H-covered Ge(001)-2×1, reaction PH3(g) + H* → PH2* + H2(g) (exchange with a surface group; the two bonds swap partners) at a surface Ge atom, 2.56 nm² surface cell
functional: HSE06-D3(BJ)//r²SCAN+rVV10
remark: not checked against measurements
activation energy with respect to the adsorbed reactant: 2.18 eV
TS energy vs. separated reactants: 1.85 eV
energy barrier of the reverse surface reaction, from adsorbed products: 2.29 eV
overall reaction barrier, maximum energy rise from any state to a subsequent state, including product desorption: 2.18 eV

a-SiO₂ (4.1 OH/nm²), band of the Hf-N stretch of N bonded to two C and Hf (mixed with the skeletal bend at N bonded to two C and Hf; the lower in wavenumber of 2 such; one mode per cell) at the reacting site before the step O-H* + O-Hf(C5H5)(NMe2)2* → (O)2Hf(C5H5)(NMe2)* + HNMe2 (earlier: HfCp(NMe2)3 binds at O-H and loses NMe2 as HNMe2), cell area 1.5 nm²
functional: rev-vdW-DF2
remark: not checked against measurements; one small patch, and a learned potential made the glass
IR intensity per cell with the field normal to the surface: 1.7 km/mol

the reaction cyclo[CH(SiH2)CHCHCHCH]* → cyclo[CH(SiH)CHCHCHCH]* + H* on Si-terminated tetragonal MoSi2(112)
functional: rev-vdW-DF2
remark: this method missed its lab check; the surface itself rearranges; the saddle has no imaginary mode on a rigid slab
Ea from the adsorbed reactant: 0.53 eV

gaseous 2,2,6,6-tetramethyl-3,5-heptanedione (enol) (Hthd), C atom (bonded to O and 2 C; C-O 1.25 Å, C-C 1.43 to 1.53 Å), isolated molecule
functional: r²SCAN ΔSCF on r²SCAN+rVV10 geometries
carbon 1s ionisation energy referred to the vacuum level and calibrated against one measured line: 292.31 eV
ΔEB(C 1s) relative to C bound to 4 H in CH₄(g): 1.47 eV
initial-state component of the C 1s binding energy shift with respect to C coordinated by 4 H atoms in gaseous CH₄: 2.85 eV
final-state contribution to the C 1s core-level shift relative to C bonded to 4 H in gas-phase CH₄: -1.38 eV

fcc Cu bicrystal with an asymmetric 52.2° Σ75 boundary (3 -4 0)∥(2 -11 10) and interstitial N at the boundary, stability rank 82 (of 90 sites, from the most stable down) by ML interatomic potential, 1.04 solute atoms per nm² of area
functional: r2SCAN
d_min(N-Cu): 1.88 Å
QTAIM (Bader) atomic charge of the N solute: -1.17 e
volume of the Voronoi polyhedron around the N solute: 8.4 Å3

amorphous phase of TiO₂, reaction Ti-O + HF → Ti-F + H-O of one molecule with one Ti-O bond, one site picked for a low TS (d(Ti–O) = 1.88 Å, CN(attacked Ti) = 6 O, CN(leaving O) = 3 Ti, ∠Ti–O–Ti = 94° and 131° to the bond), product
functional: r²SCAN+rVV10
remark: a learned potential made the glass; other bonds change too; the attacked bond doesn't fully break
internuclear distance r between the attacked titanium and the leaving oxygen: 2.13 Å
distance between the attacked Ti and the F of the molecule: 1.81 Å
distance d(F–H) between the molecule's F and the H being transferred: 2.41 Å
internuclear distance r from the migrating H to the leaving-group O: 0.97 Å

substitutional Ti at the Ru site 2.1 Å below the Al/Ru-terminated RuAl(110) surface
functional: rev-vdW-DF2
z(Ti) − z(top atoms of clean surface): -1.75 Å
off-site relaxation distance of titanium: 0.37 Å
nearest Ti–Ru separation: 2.43 Å
nearest Ti–Al separation: 2.72 Å
Bader charge on Ti: 1.11 e
maximal displacement magnitude among host atoms: 0.46 Å

amorphous InGaZnO4 of low density (4.75 g/cm³), O atom (bonded to 1 In, 1 Ga and 1 Zn; 2.42 Å from the defect) at an O vacancy holding two H (charge +2; as one H on metal and a hydroxyl; the missing O was bonded to 2 In, 1 Ga and 1 Zn; nearest metals Zn at 2.0 Å, Ga at 2.1 Å, In at 2.6 Å, In at 2.7 Å and Ga at 3.3 Å)
functional: HSE06 on r²SCAN geometries
remark: such values missed their lab check; a learned potential made the glass
¹⁷O quadrupole coupling C_Q (eQV_zz/h): 4.88 MHz

amorphous Al₂O₃ surface with an OH density of 7.2 nm⁻², dicarbonyl(methylcyclopentadienyl)(nitrosyl)molybdenum adsorbed, 1.11 nm² supercell
functional: transition-state theory on rev-vdW-DF2//r²SCAN+rVV10
remark: not checked against measurements; one patch of a glass that a learned potential made; the slab has a lower form
Arrhenius desorption activation energy of the intact molecule at 250 °C: 0.83 eV
150 °C rate constant for desorption as the intact molecule, as log10(k/s⁻¹): 8.6
250 °C rate constant for desorption as the intact molecule, as log10(k/s⁻¹): 10.5
350 °C rate constant for desorption as the intact molecule, as log10(k/s⁻¹): 11.8
450 °C rate constant for desorption as the intact molecule, as log10(k/s⁻¹): 12.6

monoclinic arsenic(III) selenide [#14], Hf substitutional on As, 4e Wyckoff site, 3 Se neighbours, mean distance 2.42 Å
functional: HSE06
closest hafnium–selenium distance, charge state -2: 2.51 Å
Hf displacement from the ideal lattice site, charge state -2: 0.85 Å
closest hafnium–selenium distance, charge state -3: 2.49 Å
Hf displacement from the ideal lattice site, charge state -3: 0.84 Å

W native oxide, modeled as a-WO₃ with 4.1 OH/nm², reaction O-[C3H9Si]* + MoO2Cl2 → O-MoOCl2(O[C3H9Si])* at a full inhibitor layer of (dimethylamino)trimethylsilane (bound by SiMe3(NMe2) + H* → SiC3H9* + C2H7N; 2.7 per nm²), lateral cell area 1.46 nm², under 10 Pa of gas
functional: transition-state theory on rev-vdW-DF2//r²SCAN+rVV10
remark: not checked against measurements; one patch of a glass that a learned potential made; the product can fall back, so it assumes a further step that takes 1 s; with estimated vibrations
log10(r_net / s⁻¹) per site at 250 °C, competing reactions neglected: -15.9
log10(r_net / s⁻¹) per site at 400 °C, competing reactions neglected: -14.2
log10(r_net / s⁻¹) per site at 550 °C, competing reactions neglected: -14.1

substrate-free ZrO₂ film 6 cation layers thick, cut parallel to the (100) plane of the antipolar Pbca crystal, indices based on a 10.1 × 5.3 × 5.1 Å unit cell, 2×1 in-plane supercell, no adsorbates
functional: HSE06 on r²SCAN+rVV10 geometries
remark: not checked against measurements
surface energy σ (mean of both faces): 1.62 J/m²
relative energy ΔE referenced to monoclinic P21/c bulk: 506.5 meV per cation
energy of the parent bulk crystal relative to the bulk monoclinic (P21/c) phase: 55.1 meV per cation
size of the vacuum-level shift from one face to the other: 0.00 eV

silicon (100)-(2×1) with a single chlorine on each dimer atom, etch step Cl2(g) → Cl (near the surface, with no covalent bond to it) + Cl (on a further Si), with none of the surface's bonds parted (the first reaction of Cl2 near the Si-Ge back bond of (*Ge)SiCl3; once the site has reacted with 2 Cl2; Ge in place of two of the site's Si neighbours), 1.18 nm² surface cell
functional: transition-state theory on r²SCAN+rVV10
remark: this method missed its lab check on barriers; a higher saddle may lie on the way; another bond may react more easily; includes the strain of a crowded layer
log10 of the reaction rate per free site (s⁻¹) from the gas at 1 Torr and 25 °C: -15.4
log10 of the reaction rate per free site (s⁻¹) from the gas at 1 Torr and 250 °C: -7.7
log10 of the reaction rate per free site (s⁻¹) from the gas at 1 Torr and 600 °C: -3.5
common logarithm of the elementary-step rate constant in s⁻¹ at 25 °C, referenced to the adsorbed state: -8.9
common logarithm of the elementary-step rate constant in s⁻¹ at 250 °C, referenced to the adsorbed state: -0.2

reaction TaClBr(g) → TaBr(g) + Cl(g)
functional: CCSD(T)//ωB97X-D3(BJ)
remark: not checked against measurements; includes a large, rough spin-orbit shift; a ground state's spin is unsure
bond dissociation energy (BDE) at 0 K: 5.05 eV

gas-phase dissociative electron attachment e⁻ + TaCl4(OMe) → TaCl4⁻ + OCH3
functional: PBE0-D3(BJ)//ωB97X-D3(BJ)
remark: not checked against measurements; a ground state's spin is unsure
thermodynamic threshold (T = 0 K): 2.13 eV

B- and P-doped silica glass with B:P:Si = 3:2:14 (simulated as Si₂₈B₆P₄O₇₅), one Ne atom, at one cell's bottleneck, in a ring of 5 Si, 1 B, 1 P and 7 O atoms, centred 2.25 Å from the nearest atom of the undisturbed glass, closest contact Ne to B 2.47 Å
functional: transition-state theory on r²SCAN+rVV10
remark: not checked against measurements; the glass is a bond-switching model; uncertain by an order of magnitude or more; a real film may be far more permeable
log10 of that cell's dilute-gas permeability in mol/(m s Pa) at 25 °C: -17.0
log10 of that cell's dilute-gas permeability in mol/(m s Pa) at 200 °C: -15.7
log10 of that cell's dilute-gas permeability in mol/(m s Pa) at 400 °C: -15.1
log10 of that cell's dilute-gas permeability in mol/(m s Pa) at 900 °C: -14.4

gas-phase ion-pair formation e⁻ + Rh(acac)(CO) → Rh(acac)⁻ + CO⁺ + e⁻, acac: acetylacetonato
functional: r²SCAN-D4//ωB97X-D3(BJ)
remark: not checked against measurements; a ground state's spin is unsure
thermodynamic threshold (T = 0 K): 15.78 eV

sphalerite-type Al₀.₆₇Sc₀.₃₃N with Mg and Hf occupying 2.08% and 2.08% of the cation sublattice, respectively, fully relaxed Al₃₀Sc₁₆HfMgN₄₈ supercell, one special quasi-random structure
functional: r²SCAN+rVV10
mean Al charge state from Bader partitioning, positive for electron loss: 2.48 e
mean Sc charge state from Bader partitioning, positive for electron loss: 1.86 e
mean Mg charge state from Bader partitioning, positive for electron loss: 1.69 e
mean Hf charge state from Bader partitioning, positive for electron loss: 2.29 e
mean N charge state from Bader partitioning, positive for electron loss: -2.26 e

zinc–ruthenium neutral-atom pair in isolation, for the lowest-energy unrestricted determinant found
functional: scalar-relativistic r²SCAN
total spin squared ⟨S²⟩ at an interatomic distance of 2.2 Å: 6.05
total spin squared ⟨S²⟩ at an interatomic distance of 2.4 Å: 6.05

asymmetric 44.4° grain boundary (1 -11 5)/(-1 -1 1) (Σ21) in fcc Al
functional: PBEsol + Landauer transport
remark: the same calculation in r2SCAN missed its lab check
resistance-area product: 0.307 fΩ m²
⟨R⟩ for electrons impinging from the (1 -11 5) grain: 31.9 %
⟨R⟩ for electrons impinging from the (-1 -1 1) grain: 30.7 %
Landauer conductance per unit area: 1.022 ×10¹⁵ S/m²

gas-phase reaction Ti(OMe)3(OiPr) → Ti(OH)(OMe)3 + propene
functional: transition-state theory on ωB97M(2)//PBE0-D3(BJ)
remark: not checked against measurements
lg(k∞/s⁻¹) at T = 200 °C: -13.8
lg(k∞/s⁻¹) at T = 300 °C: -9.0
lg(k∞/s⁻¹) at T = 400 °C: -5.6

a-InGaZnO (In:Ga:Zn = 1:3:2), Ga atom (with a share of the trapped electrons; neighbours O at 1.91, 1.92 and 1.95 Å; nearest metal Zn at 2.37 Å; 2.94 Å from the defect) at interstitial H (charge -1; as a hydroxyl; nearest metals Ga at 2.3 Å, Zn at 2.5 Å, Ga at 2.8 Å, Zn at 2.8 Å and Ga at 2.9 Å)
functional: r2SCAN
remark: such values missed their lab check; a learned potential made the glass; metals trap two of the electrons, and in HSE06 such forms are almost never as stable as charge +1
C_Q(⁷¹Ga): -26.2 MHz
EFG tensor asymmetry: 0.03

freestanding (10-10)-oriented film of wurtzite AlN (P63mc, 5 cation layers thick), bare surfaces
functional: one-shot HSE06 on r²SCAN+rVV10 orbitals and geometries
remark: this method missed its lab check; the k-mesh can miss a band edge
ionisation energy I from bulk Ev (mean of top and bottom faces): 6.97 eV

a-GaZnO (Ga:Zn = 5:1), Ga atom (neighbours O at 1.82, 1.91 and 1.96 Å; nearest metal Ga at 3.10 Å; 2.02 Å from the defect) with the most spin in its sphere at an O vacancy holding one H (charge 0; as H on metal; the missing O was bonded to 3 Ga; nearest metals Ga at 1.8 Å, Ga at 2.0 Å, Ga at 2.1 Å, Ga at 3.2 Å and Ga at 3.4 Å)
functional: LAK on r²SCAN geometries
remark: not checked against measurements; a learned potential made the glass; it may ionize in a larger cell; the isotropic part lacks core polarization; this form is never the stable one in HSE06
isotropic hyperfine parameter for ⁶⁹Ga: 4760 MHz
smallest-magnitude principal component of the ⁶⁹Ga HFC tensor: 4687 MHz
⁶⁹Ga hyperfine coupling Ayy (intermediate-magnitude principal value): 4689 MHz
gallium-69 principal hyperfine parameter A of largest magnitude: 4906 MHz